r²SCAN predicts that the N_O–Ta_Hf pair in o-HfO2 (Pca21) (charge +2, at a 3-fold site of O, C1 symmetry, atom: the defect's N, with 1 O, 1 Ta and 2 Hf as neighbours) has a maximum eigenvalue of the atom's 3×3 on-site Hessian block (all other atoms frozen) of 24.4 eV/Å², a second-largest eigenvalue of the single-atom Hessian (all other atoms frozen) of 14.5 eV/Å² and a smallest eigenvalue of the on-site force-constant matrix with all other atoms held fixed of 10.5 eV/Å².
r²SCAN predicts that the B_Ge–V_Si pair in zinc-blende Si0.5Ge0.5 (an ordered alloy, charge 0, C3v symmetry, atom: the defect's B, with 3 Si as neighbours) (remark: a nearby empty level may soften the modes too much; may depend on the cell's size and k-points) has a maximum eigenvalue of the atom's 3×3 on-site Hessian block (all other atoms frozen) of 15.5 eV/Å², a second-largest eigenvalue of the single-atom Hessian (all other atoms frozen) of 15.5 eV/Å² and a smallest eigenvalue of the on-site force-constant matrix with all other atoms held fixed of 4.70 eV/Å².
r²SCAN predicts that the V_P–H_i pair in zinc-blende InP (charge +2, C3v symmetry, atom: the defect's H, with 1 In as neighbours) has a maximum eigenvalue of the atom's 3×3 on-site Hessian block (all other atoms frozen) of 6.75 eV/Å², a second-largest eigenvalue of the single-atom Hessian (all other atoms frozen) of 0.71 eV/Å², a smallest eigenvalue of the on-site force-constant matrix with all other atoms held fixed of 0.67 eV/Å² and a harmonic ZPE(H) − ZPE(D) of 40 meV.
r²SCAN predicts that Ca on Ga's site next to S on N's site in wurtzite GaN (P63mc) (charge 0, C3v symmetry, atom: the defect's S, with 3 Ga and 1 Ca as neighbours) has a maximum eigenvalue of the atom's 3×3 on-site Hessian block (all other atoms frozen) of 17.1 eV/Å², a second-largest eigenvalue of the single-atom Hessian (all other atoms frozen) of 16.9 eV/Å² and a smallest eigenvalue of the on-site force-constant matrix with all other atoms held fixed of 14.8 eV/Å².
r²SCAN gives the N_O–P_Si pair in zircon-type ZrSiO4 (charge -2, Cs symmetry, atom: the defect's N, with 1 P, 2 Zr and 2 O as neighbours) a maximum eigenvalue of the atom's 3×3 on-site Hessian block (all other atoms frozen) of 50.8 eV/Å², a second-largest eigenvalue of the single-atom Hessian (all other atoms frozen) of 20.8 eV/Å² and a smallest eigenvalue of the on-site force-constant matrix with all other atoms held fixed of 5.42 eV/Å².
r²SCAN gives the C_B–O_N pair in c-BN (charge -1, Cs symmetry, atom: the defect's C, with 2 N and 1 B as neighbours) a maximum eigenvalue of the atom's 3×3 on-site Hessian block (all other atoms frozen) of 49.7 eV/Å², a second-largest eigenvalue of the single-atom Hessian (all other atoms frozen) of 46.4 eV/Å² and a smallest eigenvalue of the on-site force-constant matrix with all other atoms held fixed of 19.1 eV/Å².
r²SCAN gives the P_Si–V_O pair in zircon-type HfSiO4 (charge -3, C1 symmetry, atom: the defect's P, with 1 O and 1 Hf as neighbours) a maximum eigenvalue of the atom's 3×3 on-site Hessian block (all other atoms frozen) of 32.1 eV/Å², a second-largest eigenvalue of the single-atom Hessian (all other atoms frozen) of 14.3 eV/Å² and a smallest eigenvalue of the on-site force-constant matrix with all other atoms held fixed of 5.67 eV/Å².
r²SCAN predicts that the O_Se–V_Se pair in 2H-WSe2 (2H polytype, at the measured lattice, charge 0, C3v symmetry, atom: the defect's O, with 3 W as neighbours) has a maximum eigenvalue of the atom's 3×3 on-site Hessian block (all other atoms frozen) of 17.9 eV/Å², a second-largest eigenvalue of the single-atom Hessian (all other atoms frozen) of 13.7 eV/Å² and a smallest eigenvalue of the on-site force-constant matrix with all other atoms held fixed of 13.7 eV/Å².
r²SCAN gives the N_P–H_i pair in zinc-blende GaP (charge +1, C3v symmetry, atom: the defect's N, with 1 H and 3 Ga as neighbours) a maximum eigenvalue of the atom's 3×3 on-site Hessian block (all other atoms frozen) of 43.9 eV/Å², a second-largest eigenvalue of the single-atom Hessian (all other atoms frozen) of 12.2 eV/Å² and a smallest eigenvalue of the on-site force-constant matrix with all other atoms held fixed of 12.2 eV/Å².
r²SCAN predicts that the Al_La–F_O pair in A-La2O3 (charge +1, at a 6-fold site of O, Cs symmetry, atom: the defect's F, with 5 La and 6 O as neighbours) has a maximum eigenvalue of the atom's 3×3 on-site Hessian block (all other atoms frozen) of 4.84 eV/Å², a second-largest eigenvalue of the single-atom Hessian (all other atoms frozen) of 2.77 eV/Å² and a smallest eigenvalue of the on-site force-constant matrix with all other atoms held fixed of 2.68 eV/Å².
r²SCAN gives the N_O–N_O pair in cubic In2O3 (charge +3, C2 symmetry, atom: one of the defect's two N, with 1 N and 2 In as neighbours) a maximum eigenvalue of the atom's 3×3 on-site Hessian block (all other atoms frozen) of 86.5 eV/Å², a second-largest eigenvalue of the single-atom Hessian (all other atoms frozen) of 5.83 eV/Å² and a smallest eigenvalue of the on-site force-constant matrix with all other atoms held fixed of 3.01 eV/Å².
r²SCAN gives the Al_Si–Cr_i pair in Si-I (charge +1, Cs but nearly C3v symmetry, atom: the defect's Al, with 4 Si and 1 Cr as neighbours) (remark: a nearby empty level may soften the modes too much) a maximum eigenvalue of the atom's 3×3 on-site Hessian block (all other atoms frozen) of 19.1 eV/Å², a second-largest eigenvalue of the single-atom Hessian (all other atoms frozen) of 7.18 eV/Å² and a smallest eigenvalue of the on-site force-constant matrix with all other atoms held fixed of 4.83 eV/Å².
r²SCAN gives B on C's site next to Mg on C's site in C (Fd-3m) (charge 0, Cs but nearly C3v symmetry, atom: the defect's B, with 3 C and 1 Mg as neighbours) a maximum eigenvalue of the atom's 3×3 on-site Hessian block (all other atoms frozen) of 43.5 eV/Å², a second-largest eigenvalue of the single-atom Hessian (all other atoms frozen) of 41.6 eV/Å² and a smallest eigenvalue of the on-site force-constant matrix with all other atoms held fixed of 33.7 eV/Å².
r²SCAN gives interstitial N in wurtzite AlN (P63mc) (charge -3, Cs symmetry, atom: the defect's N, with 5 Al as neighbours) a maximum eigenvalue of the atom's 3×3 on-site Hessian block (all other atoms frozen) of 33.7 eV/Å², a second-largest eigenvalue of the single-atom Hessian (all other atoms frozen) of 19.1 eV/Å² and a smallest eigenvalue of the on-site force-constant matrix with all other atoms held fixed of 17.3 eV/Å².
r²SCAN gives the S_As–V_Ga pair in zinc-blende GaAs (F-43m) (charge -2, C3v symmetry, atom: the defect's S, with 3 Ga as neighbours) a maximum eigenvalue of the atom's 3×3 on-site Hessian block (all other atoms frozen) of 8.69 eV/Å², a second-largest eigenvalue of the single-atom Hessian (all other atoms frozen) of 8.68 eV/Å² and a smallest eigenvalue of the on-site force-constant matrix with all other atoms held fixed of 4.09 eV/Å².
r²SCAN gives the F_S–O_S pair in 2H-MoS2 (2H polytype, at the measured lattice, charge +1, C3v symmetry, atom: the defect's F, with 3 Mo and 1 O as neighbours) a maximum eigenvalue of the atom's 3×3 on-site Hessian block (all other atoms frozen) of 12.8 eV/Å², a second-largest eigenvalue of the single-atom Hessian (all other atoms frozen) of 5.37 eV/Å² and a smallest eigenvalue of the on-site force-constant matrix with all other atoms held fixed of 5.28 eV/Å².